Within hybrid DFT (HSE06), Pd2Au2Zn in I4/mmm is found to have a calculated bandgap energy of 0.00 eV.
Within DFT (r2SCAN), MgMoSn4 in I4/mcm is found to have a formation energy from the elements of 0.01 eV per atom.
LaIrZn11 in C2/m was studied in DFT (r2SCAN) (remark: metallic, and in good metals electrons carry most of the heat), where its K/G equals 2.06, its vl equals 4.38 km s⁻¹, its vt equals 2.38 km s⁻¹, its mean sound velocity vm equals 2.66 km s⁻¹, its Debye temperature θD equals 315 K and its minimum lattice thermal conductivity equals 0.81 W m-1 K-1.
Na2Bi(AsO4)(CO3) in P2_1/m was studied in r²SCAN shifted to the HSE06 gap, where its E_onset (direct absorption, α = 1/μm) equals 4.97 eV, its calculated onset–gap separation (E_onset − E_gap) equals 0.10 eV, its E_onset (direct absorption, α = 10/μm) equals 5.05 eV, its absorption coefficient at 589 nm from direct transitions equals 0.00 per μm and its theoretical maximum power conversion efficiency of a 0.5 μm thick solar cell from direct absorption equals 0.0 %.
Within r²SCAN+rVV10 shifted to the HSE06 gap, RaClF in P4/nmm is found to have a long-wavelength limit of the optical refractive index n∞ of 1.70, an electronic contribution to the dielectric constant of 2.89, a real part of the complex refractive index at 589 nm of 1.72, a long-wavelength birefringence of 0.011, a birefringence (λ = 589 nm) of 0.012 and a Vd of 60.
Ti3NiRh2Ga3 in P-62m was studied in DFT (r2SCAN), where its Ti 3d orbital occupancy per atom equals 2.8, its occupied Ti 3d band centre relative to EF equals -2.13 eV, its Ni 3d orbital occupancy per atom equals 8.8, its occupied Ni 3d band centre relative to EF equals -2.21 eV, its Rh 4d orbital occupancy per atom equals 8.3 and its occupied Rh 4d band centre relative to EF equals -3.26 eV.
CaMgSi2O6 in C2/c was studied in DFT (r2SCAN), where its Si 3p orbital occupancy per atom equals 0.9, its DOS-weighted average of E − E_VBM over occupied Si 3p states equals -4.09 eV, its O 2p orbital occupancy per atom equals 5.3 and its DOS-weighted average of E − E_VBM over occupied O 2p states equals -2.29 eV.
Within r²SCAN shifted to the HSE06 gap, Sc3Al3C2O5 in P6_3/mmc is found to have a long-wavelength limit of the optical refractive index n∞ of 2.40, an electronic contribution to the dielectric constant of 5.74, a real part of the complex refractive index at 589 nm of 2.60, a long-wavelength birefringence of 0.098, a birefringence (λ = 589 nm) of 0.153 and an E_onset (direct absorption, α = 1/μm) of 2.84 eV.